{"formula": "PdRh₅Te₈", "sg": "F4̄3m", "xc": "r²SCAN", "R at λ = 450 nm [%]": 47, "R at λ = 550 nm [%]": 50, "R at λ = 633 nm [%]": 47, "R at λ = 650 nm [%]": 47}
{"formula": "Sc₄CuAl", "sg": "Cm", "xc": "r²SCAN", "formation enthalpy [eV/atom]": -0.21}
{"formula": "DyAlGe", "sg": "Cmcm", "xc": "r²SCAN", "incompressibility [GPa]": 90}
{"formula": "CsSrTiI₆", "sg": "P1", "xc": "r2SCAN+U+rVV10", "conduction-band effective mass [m_0]": 7.10}